Computed values

With r²SCAN, we obtain for a single F atom inserted into amorphous Ru₇₂B₂₈ (in one cell, at the most stable site, with nearby atoms Ru 2.18, Ru 2.23, Ru 2.27, B 2.44, Ru 2.70, Ru 2.74, Ru 2.75 Å away) (remark: a most stable site has a host atom moved to another place, and a lower one may have been missed; a learned potential made the glass) a lowest of the three local vibrational mode (LVM) frequencies of F in the frozen host of 167 cm-1, a F vibrational frequency (host atoms fixed, middle of three modes) of 239 cm-1 and a highest of the three F vibrational frequencies with host atoms fixed of 311 cm-1. With r²SCAN, we obtain for a single F atom inserted into amorphous W₃₆Si₁₄N₅₀ (in one cell, at the highest saddle of the easiest endless path, with nearby atoms Si 1.76, W 2.05, N 2.25 Å away) (remark: a learned potential made the glass; no mode is imaginary here, as the unstable one also moves the host) a lowest of the three local vibrational mode (LVM) frequencies of F in the frozen host of 188 cm-1, a F vibrational frequency (host atoms fixed, middle of three modes) of 465 cm-1 and a highest of the three F vibrational frequencies with host atoms fixed of 528 cm-1. With rev-vdW-DF2, we obtain for the fluorine atom adsorbed on the (111) surface of copper (the most weakly bound atom of an adsorbed layer of 5.9 F atoms/nm² (3 per cell), with the others left on the surface, most stable site) a smallest of the three fluorine vibration frequencies in the rigid-lattice approximation of 119 cm-1, a middle of the three vibrational frequencies of F (host atoms fixed) of 147 cm-1 and a highest of the three vibrational frequencies of F (host atoms fixed) of 319 cm-1. Calculations on the transition state for diffusion of F into the Al-terminated NiAl(100) surface (the most weakly bound atom of an adsorbed layer of 4.5 F atoms/nm² (3 per cell), with the others left on the surface, between its most stable site up to 2.15 Å deep and that 2.15 to 4.3 Å deep) with rev-vdW-DF2 yield a lower of the two F vibrational frequencies perpendicular to the path (host atoms fixed) of 328 cm-1 and a frozen-host vibration frequency of the fluorine atom for the harder of its two modes transverse to the path of 421 cm-1.